First-principles data

- Cu2InAlO4 (P-3m1), +3.6% uniaxial strain along [1-100], other dimensions held: HSE03 theoretical VBM–CBM gap 1.64 eV
- ZrCo₆Ge₃Si₃ (P6̄m2, No. 187), +1% biaxial strain in the (0001) plane: SevenNet-l3i5 (machine-learned potential) energy difference ΔE with respect to the unstrained lattice 2.621 meV per atom, average of the two in-plane principal stresses (tension taken as positive) 3.256 GPa
- yttrium scandium aluminum nitride (YScAlN₃) (Imm2, No. 44), at 4 GPa: MACE-MPA-0+D3(BJ) (machine-learned potential) atomic volume 11.2 Å^3/atom
- Pd3Ni3GeSi2 (P-6), -2% biaxial strain in the (0001) plane: WC atomic volume 12.6 Å^3/atom
- nickel(II) selenide (NiSe), freestanding sheet, +1% biaxial strain in its plane: revPBE vacuum work function 4.52 eV
- SnZr2MoS8 (P3m1): PBE+D3(BJ) calculated density 4.386 g/cm^3, mean nearest-neighbor separation 2.525 Å, unit-cell parameter a 3.544 Å, c lattice constant 22.75 Å, average distance from the Zr site to its 6 nearest neighbors 2.539 Å
- WCrN2 (P3m1), on the lattice of WMoN2: PBE net spin moment 0.48 μ_B/atom
- Na₂InClBr₂ (P3m1, No. 156): PET-MAD-S 1.6 (machine-learned potential) GH 10.59 GPa, VRH-averaged elastic modulus E 27.34 GPa, C11 33.68 GPa, C12 12.72 GPa, C13 17.27 GPa, C33 34.88 GPa
- Li₄Nb₃Mn₃Te₂O₁₆ (Cm, No. 8), -1.2% uniaxial strain along [010]: r2SCAN (remark: not the ground state) unit-cell parameter a 11.01 Å, lattice constant b 5.955 Å, c lattice constant 10.49 Å, calculated density 4.748 g/cm^3, mean nearest-neighbor separation 1.936 Å, shortest bond length from Mn to its first coordination sphere 2.060 Å
- K2PtH6 (Fm-3m): LAK theoretical VBM–CBM gap 4.26 eV
- ZrHfO4 (Pnc2): r2SCAN atomic volume 12.4 Å^3/atom
- ZrTiS₂Se₂, freestanding sheet, +0.5% uniaxial strain in its plane, at right angles to a shortest lattice vector: PBE (remark: doubtful: the gap is so narrow that the bands may be crossed or inverted) theoretical smallest direct gap 0.121 eV
- BaPbZr2O6 (Pm): PBE CBM effective mass 0.71 m₀
- gallium(II) selenide (GaSe), freestanding sheet, +1% biaxial strain in its plane: MACE-MPA-0 (machine-learned potential) (remark: without LO-TO splitting) ω_max(Γ) 277 1/cm
- tantalum vanadium oxide (Ta₃VO₁₀) (Amm2, No. 38): r2SCAN unit-cell parameter a 7.011 Å, lattice constant b 7.035 Å, c lattice constant 9.271 Å, calculated density 5.474 g/cm^3, mean nearest-neighbor separation 1.821 Å
- SnSi₃C₂Ge₂ (Cmm2, No. 35): PBE atomic volume 16.7 Å^3/atom